| Formula | Space group | System | Theory | Result |
|---|---|---|---|---|
| hexagonal Fe3 La1 Pt2 | No. 191 | (213̄1) facet | DFT (r2SCAN) | work function φ 3.75 eV |
| hexagonal Al2 C3 O9 | No. 176 | - | r2SCAN+rVV10 | magnetic moment per atom 0.00 μB/atom |
| orthorhombic I2 Mo2 Te1 | No. 63 | - | optB86b-vdW | layer exfoliation energy 16.7 meV/Å^2 |
| tetragonal Ru3 Y5 | No. 123 | - | DFT (r2SCAN) | heat of formation -0.33 eV/atom |
| sinhalite (MgAlBO₄) | - | - | r2SCAN+rVV10 | calculated band gap 7.21 eV |
| triclinic Hf15 O48 Sr16 Te1 | No. 1 | compare: mixture | LDA against the same mixture relaxed again | formation energy with respect to competing phases (LDA) 12 meV/atom |
| orthorhombic Ga1 Gd1 | No. 63 | - | DFT (r2SCAN) | bulk elastic modulus 67 GPa |
| orthorhombic B4 Si1 W4 | No. 71 | - | DFT (r2SCAN) | volumetric mass density 14.14 g/cm^3; energy relative to competing phases 125 meV/atom; cohesive energy of the solid 7.05 eV/atom; total density of states (TDOS) at E_F 0.26 per eV per atom |